Calculated properties

[r2SCAN+rVV10] I4/mcm Zr2Ni(211) on R-3m Bi2Se3(0001): shortest interfacial contact distance = 2.46 Å, potential step due to the interface dipole = -1.47 eV
[r2SCAN+rVV10] OsAs2(010) [Pnnm]/MoTe2(0001) [P63/mmc] junction: work of separation W_sep = 0.429 J/m², shortest interfacial contact distance = 3.12 Å, potential step due to the interface dipole = 0.469 eV
[HSE06 + SOC] Cd0.4375Mg0.5625S0.25Te0.75/ZnTe on ZnTe(001): conduction band step from Cd0.4375Mg0.5625S0.25Te0.75 to ZnTe = 0.529 eV, valence band step from ZnTe to Cd0.4375Mg0.5625S0.25Te0.75 = -0.386 eV, calculated energy gap of Cd0.4375Mg0.5625S0.25Te0.75 = 1.85 eV, calculated energy gap of ZnTe = 1.99 eV
[r2SCAN+rVV10 with HSE06 band edges] Li3P(10-10) [P63/mmc] on a MoSe2(0001) [P63/mmc] substrate: valence band step from MoSe2 to Li3P = 0.703 eV, conduction band step from MoSe2 to Li3P = 0.587 eV
[r2SCAN+rVV10] GeTe(11-20) [R3m]/SiO2(100) [I-42d] junction: shortest interfacial contact distance = 1.81 Å
[r2SCAN+rVV10 with HSE06 band edges] BaBiO3(001) [C2/m] on a MoTe2(0001) [P63/mmc] substrate: valence band step from MoTe2 to BaBiO3 = 0.703 eV, conduction band step from MoTe2 to BaBiO3 = 0.0828 eV
[HSE06 + SOC] interface of In0.375Al0.3125Ga0.3125Sb with In0.625Al0.375As0.125Sb0.875 (substrate: In0.5Ga0.5Sb(001)): conduction band step from In0.375Al0.3125Ga0.3125Sb to In0.625Al0.375As0.125Sb0.875 = -0.0433 eV, valence band step from In0.625Al0.375As0.125Sb0.875 to In0.375Al0.3125Ga0.3125Sb = 0.0696 eV, calculated energy gap of In0.375Al0.3125Ga0.3125Sb = 0.668 eV, calculated energy gap of In0.625Al0.375As0.125Sb0.875 = 0.694 eV
[r2SCAN+rVV10] bilayer TcO3F (remark: this method failed a lab check: normal stiffness): normal stiffness = 61.6 GPa/nm